Computed values

* ordered W₀.₂₅Mo₀.₇₅C in Pmn2₁, No. 31, neutral vacant Mo site (VMo) (site 3 of 3), supercell size: 32 atoms, reference: pure elements: r2SCAN+SOC (remark: doubtful: it includes the strain energy of another functional's geometry) E_form 5.94 eV
* Al5NAs4 in Cm, (010) surface, 7.7 Å film: r2SCAN+D4 (remark: doubtful: it includes the strain energy of another functional's geometry) surface energy per unit area 0.81 J/m2
* As1 Hg1 P1 (112̄0) in R3m, No. 160, film thickness 3.5 Å: v2-sregTM theoretical bandgap 0.00 eV
* B4 Co5 Ni3 in Amm2, No. 38: optPBE-vdW total magnetic moment per atom 0.32 μB/atom
* La3YZn3Ga in R3m: PET-OMat-S (machine-learned potential) formation energy from the elements -0.39 eV/atom
* As1 Ga4 In2 N5 in P3, No. 143: mBEEF theoretical largest gap near EF 1.065 eV, theoretical occupied-unoccupied gap 1.065 eV
* Fe2 Pd8 Sb1 (110) in C2/m, No. 12, film thickness 7.6 Å: HSE06 N(E) within ~0.2 eV of EF 0.278 states/eV per atom, spin polarization near the Fermi level -18.03 %, max. atomic spin moment ms 3.596 μ_B
* ordered Ga₃.₅Al₀.₅N₃P in Pm, No. 6, neutral interstitial O (Oᵢ), simulation box of 32 atoms: HSE06 theoretical occupied-unoccupied gap 0.695 eV
* Al2 Co1 Cr1 Pt2 Ti2 in P4̄m2, No. 115, Mn on the Pt site (MnPt) (site 1 of 2), sublattice concentration 1/8: PBEsol+DMFT max. long-lived d moment (PM state) 0.866 μ_B, highest instantaneous on-site magnetic moment of the d electrons 2.148 μ_B
* ordered CaZnSi₀.₅Ge₀.₅ (112̄0) in P6̄m2, No. 187, film thickness 6.3 Å: LDA work function 4.29 eV
* I1 Na1 Ni1 O6 in P312, No. 149, neutral Ni self-interstitial (Niᵢ), simulation box of 27 atoms: PBEsol+DMFT max. long-lived d moment (PM state) 1.038 μ_B, highest instantaneous on-site magnetic moment of the d electrons 1.388 μ_B
* YRuSi in P4/nmm: HSE06 N(E) within ~0.4 eV of EF 0.478 states/eV per atom
* In2Te5 in C2/m, sheet, 1 layer: r2SCAN+D3(BJ)-ATM energy of cleavage 0.26 J/m2
* Hf2 Mg1 Zr1 in P4mm, No. 99, Ca on the Mg site (CaMg), sublattice concentration 1/9: r2SCAN N(E) within ~0.4 eV of EF 0.885 states/eV per atom
* Au2 Bi1 Sn1 (001) in Pmmn, No. 59, film thickness 7.8 Å: HSE06 N(E) within ~0.2 eV of EF 0.286 states/eV per atom
* Cd2 Mg1 S1 Te2 (010) in Imm2, No. 44, film thickness 13.2 Å: r2SCAN E_vac − E_CBM 3.84 eV